DFT results

1. perovskite CrYbO3: HSE06 hybrid DFT net magnetization 0.0 Bohr magnetons per atom
2. orthorhombic Fe2Y2Ba4O11 (Pmc2_1, #26): HSE06 hybrid DFT net magnetization 0.0 Bohr magnetons per atom
3. hexagonal Au3Mn (P6_3/mmc, #194): r2SCAN meta-GGA net magnetization 0.0 Bohr magnetons per atom
4. hexagonal RhMn2C (P6_3/mmc, #194): r2SCAN meta-GGA net magnetization 0.0 Bohr magnetons per atom
5. cubic Re2MoTi (Fm-3m, #225): r2SCAN meta-GGA net magnetization 0.0 Bohr magnetons per atom
6. hexagonal Nb2Ti3Ge3 (P6_3/mcm, #193): r2SCAN meta-GGA net magnetization 0.0 Bohr magnetons per atom
7. tetragonal Al3Cr (I4/mmm, #139): r2SCAN meta-GGA net magnetization 0.0 Bohr magnetons per atom
8. tetragonal Ca3BN3 (P4/mmm, #123): r2SCAN+rVV10 net magnetization 0.0 Bohr magnetons per atom
9. rhombohedral Rh12SrB6 (R-3m, #166): r2SCAN meta-GGA net magnetization 0.0 Bohr magnetons per atom
10. trigonal GaSiO3 (P-31m, #162): r2SCAN+rVV10 net magnetization 0.0 Bohr magnetons per atom
11. Sr2Bi2S5 (P-3m1): rev-vdW-DF2 net magnetization 0.0 Bohr magnetons per atom
12. orthorhombic CdNaAs (Pnma, #62): r2SCAN+rVV10 net magnetization 0.0 Bohr magnetons per atom
13. rhombohedral SrKBr3 (R-3, #148): r2SCAN+rVV10 net magnetization 0.0 Bohr magnetons per atom
14. orthorhombic InCaI3 (Cmcm, #63): r2SCAN+rVV10 net magnetization 0.0 Bohr magnetons per atom
15. rhombohedral Bi2ThGd (R-3m, #166): r2SCAN meta-GGA net magnetization 0.0 Bohr magnetons per atom
16. monoclinic GaAuSe2 (Cc, #9): r2SCAN+rVV10 net magnetization 0.0 Bohr magnetons per atom